DFT results

Ga2Al4O9 (space group P-3c1), (10-10) surface, ending in O over Al2O2 | r²SCAN | outer atoms move out from slab middle (O): 0.15 Å
monoclinic Sr2CaWO6, Pm dopant on a Ca site (Pm_Ca) | r2SCAN with HSE06 band edges (remark: further charges may be stable) | unpaired electrons outside 4f shells (charge +1): 0.00 | unpaired electrons outside 4f shells (charge 0): 1